DFT results

Y₄MgAg₂Zn in No. 166 by r2SCAN => Zn quadrupolar coupling constant CQ (absolute value) 6.05 MHz, highest zero-field quadrupole resonance frequency of the Zn nuclei 1.81 MHz
Hf3ZnN in Cmcm by r2SCAN => N quadrupolar coupling constant CQ (absolute value) 0.210 MHz, highest zero-field quadrupole resonance frequency of the N nuclei 0.194 MHz
LuNi2Be3 in P6/mmm by r2SCAN => Ni quadrupolar coupling constant CQ (absolute value) 17.8 MHz, highest zero-field quadrupole resonance frequency of the Ni nuclei 8.91 MHz, principal EFG component Vzz at the Be site 0.45 ×10²¹ V/m², electric field gradient asymmetry η at the beryllium nucleus 0.68, Be quadrupolar coupling constant CQ (absolute value) 0.572 MHz, highest zero-field quadrupole resonance frequency of the Be nuclei 0.307 MHz
TaPtZn in No. 189 by r2SCAN => Zn quadrupolar coupling constant CQ (absolute value) 10.6 MHz, highest zero-field quadrupole resonance frequency of the Zn nuclei 3.16 MHz
Zr₄NiGa in No. 97 by r2SCAN => Ga quadrupolar coupling constant CQ (absolute value) 23.7 MHz, highest zero-field quadrupole resonance frequency of the Ga nuclei 11.9 MHz
CaCuZnGa2 in I-4m2 by r2SCAN => Cu quadrupolar coupling constant CQ (absolute value) 0.751 MHz, highest zero-field quadrupole resonance frequency of the Cu nuclei 0.375 MHz, principal EFG component Vzz at the Zn site -0.33 ×10²¹ V/m², electric field gradient asymmetry η at the zinc nucleus 0.00, Zn quadrupolar coupling constant CQ (absolute value) 0.961 MHz, highest zero-field quadrupole resonance frequency of the Zn nuclei 0.288 MHz
gallium antimonate in No. 14 by r2SCAN => Sb quadrupolar coupling constant CQ (absolute value) 163 MHz, highest zero-field quadrupole resonance frequency of the Sb nuclei 48.6 MHz
K₂CaP₄O₁₂ in No. 82 by r2SCAN => Ca quadrupolar coupling constant CQ (absolute value) 1.16 MHz, highest zero-field quadrupole resonance frequency of the Ca nuclei 0.248 MHz, principal EFG component Vzz at the P site -8.20 ×10²¹ V/m², electric field gradient asymmetry η at the phosphorus nucleus 0.59
CaTaRu₂ in No. 123 by r2SCAN => Ta quadrupolar coupling constant CQ (absolute value) 434 MHz, highest zero-field quadrupole resonance frequency of the Ta nuclei 92.9 MHz, principal EFG component Vzz at the Ru site 2.69 ×10²¹ V/m², electric field gradient asymmetry η at the ruthenium nucleus 0.00, Ru quadrupolar coupling constant CQ (absolute value) 29.9 MHz, highest zero-field quadrupole resonance frequency of the Ru nuclei 8.98 MHz
Ti₂VB₂ in No. 71 by r2SCAN => V quadrupolar coupling constant CQ (absolute value) 8.77 MHz, highest zero-field quadrupole resonance frequency of the V nuclei 1.83 MHz, principal EFG component Vzz at the B site 0.40 ×10²¹ V/m², electric field gradient asymmetry η at the boron nucleus 0.03, B quadrupolar coupling constant CQ (absolute value) 0.389 MHz, highest zero-field quadrupole resonance frequency of the B nuclei 0.195 MHz
CsAsP2O8 in P-3 by r2SCAN => As quadrupolar coupling constant CQ (absolute value) 4.46 MHz, highest zero-field quadrupole resonance frequency of the As nuclei 2.23 MHz, principal EFG component Vzz at the P site -5.64 ×10²¹ V/m², electric field gradient asymmetry η at the phosphorus nucleus 0.00
Sr2Mo2O5N in Pmmm by r²SCAN+U => N quadrupolar coupling constant CQ (absolute value) 1.95 MHz, highest zero-field quadrupole resonance frequency of the N nuclei 1.49 MHz
Na₂MoTe₄O₁₂ in No. 15 by r2SCAN => Mo quadrupolar coupling constant CQ (absolute value) 2.31 MHz, highest zero-field quadrupole resonance frequency of the Mo nuclei 0.649 MHz
Rb₂TlAlAs₂ in No. 72 by r²SCAN+rVV10 => As quadrupolar coupling constant CQ (absolute value) 21.3 MHz, highest zero-field quadrupole resonance frequency of the As nuclei 12.1 MHz
Ba₃InTc₂O₉ in No. 194 by r2SCAN => Tc quadrupolar coupling constant CQ (absolute value) 7.23 MHz, highest zero-field quadrupole resonance frequency of the Tc nuclei 1.20 MHz
La₃CoPd in No. 14 by r2SCAN => Pd quadrupolar coupling constant CQ (absolute value) 167 MHz, highest zero-field quadrupole resonance frequency of the Pd nuclei 44.6 MHz
Ra₃CaTa₂O₉ in No. 164 by r2SCAN => Ta quadrupolar coupling constant CQ (absolute value) 348 MHz, highest zero-field quadrupole resonance frequency of the Ta nuclei 74.6 MHz
C₁₅H₂₂AlNO in No. 2 by r²SCAN+rVV10 => Al quadrupolar coupling constant CQ (absolute value) 22.1 MHz, highest zero-field quadrupole resonance frequency of the Al nuclei 6.32 MHz, principal EFG component Vzz at the O site -19.4 ×10²¹ V/m², electric field gradient asymmetry η at the oxygen nucleus 0.66, O quadrupolar coupling constant CQ (absolute value) 12.0 MHz, highest zero-field quadrupole resonance frequency of the O nuclei 3.35 MHz
VGaAl in Cmmm by r2SCAN => Ga quadrupolar coupling constant CQ (absolute value) 27.6 MHz, highest zero-field quadrupole resonance frequency of the Ga nuclei 15.0 MHz, principal EFG component Vzz at the Al site -1.96 ×10²¹ V/m², electric field gradient asymmetry η at the aluminum nucleus 0.75, Al quadrupolar coupling constant CQ (absolute value) 6.96 MHz, highest zero-field quadrupole resonance frequency of the Al nuclei 1.92 MHz
Cs2SrV3F12 in C2/m by r²SCAN+U => Sr quadrupolar coupling constant CQ (absolute value) 51.7 MHz, highest zero-field quadrupole resonance frequency of the Sr nuclei 8.34 MHz
Ba2Au3In4Bi in P-4m2 by r2SCAN => Bi quadrupolar coupling constant CQ (absolute value) 437 MHz, highest zero-field quadrupole resonance frequency of the Bi nuclei 72.8 MHz
Ti₆TaIn in No. 166 by r2SCAN => In quadrupolar coupling constant CQ (absolute value) 13.5 MHz, highest zero-field quadrupole resonance frequency of the In nuclei 2.25 MHz
HfZnPN in No. 166 by r2SCAN => Zn quadrupolar coupling constant CQ (absolute value) 12.2 MHz, highest zero-field quadrupole resonance frequency of the Zn nuclei 3.67 MHz, principal EFG component Vzz at the P site 3.03 ×10²¹ V/m², electric field gradient asymmetry η at the phosphorus nucleus 0.00, principal EFG component Vzz at the N site -1.31 ×10²¹ V/m², electric field gradient asymmetry η at the nitrogen nucleus 0.00
Rb2CrTe3O12 in R-3m by r2SCAN => Cr quadrupolar coupling constant CQ (absolute value) 26.0 MHz, highest zero-field quadrupole resonance frequency of the Cr nuclei 14.1 MHz, principal EFG component Vzz at the Te site -22.0 ×10²¹ V/m², electric field gradient asymmetry η at the tellurium nucleus 0.12
La₂PdPt₃Sb₄ in No. 115 by r2SCAN => Pd quadrupolar coupling constant CQ (absolute value) 37.8 MHz, highest zero-field quadrupole resonance frequency of the Pd nuclei 11.4 MHz
Ba3SrRe2N6 in P-3m1 by r2SCAN => Re quadrupolar coupling constant CQ (absolute value) 3184 MHz, highest zero-field quadrupole resonance frequency of the Re nuclei 955 MHz, principal EFG component Vzz at the N site 6.57 ×10²¹ V/m², electric field gradient asymmetry η at the nitrogen nucleus 0.54, N quadrupolar coupling constant CQ (absolute value) 3.25 MHz, highest zero-field quadrupole resonance frequency of the N nuclei 2.87 MHz
CaNi2O3(O2) in Pmmn by r²SCAN+U => Ni quadrupolar coupling constant CQ (absolute value) 3.78 MHz, highest zero-field quadrupole resonance frequency of the Ni nuclei 1.90 MHz
Ca2PdPt3Ga4 in P-4m2 by r2SCAN => Pd quadrupolar coupling constant CQ (absolute value) 101 MHz, highest zero-field quadrupole resonance frequency of the Pd nuclei 30.2 MHz
C12H10CuIN4 in P-1 by r²SCAN+rVV10 => I quadrupolar coupling constant CQ (absolute value) 268 MHz, highest zero-field quadrupole resonance frequency of the I nuclei 79.6 MHz
Y₃WO₆(BO₃) in No. 173 by r2SCAN => B quadrupolar coupling constant CQ (absolute value) 2.71 MHz, highest zero-field quadrupole resonance frequency of the B nuclei 1.35 MHz
CaIn5Bi2 in Pbam by r²SCAN+rVV10 => Bi quadrupolar coupling constant CQ (absolute value) 294 MHz, highest zero-field quadrupole resonance frequency of the Bi nuclei 48.9 MHz
CoPd in No. 51 by r2SCAN => Pd quadrupolar coupling constant CQ (absolute value) 8.68 MHz, highest zero-field quadrupole resonance frequency of the Pd nuclei 2.40 MHz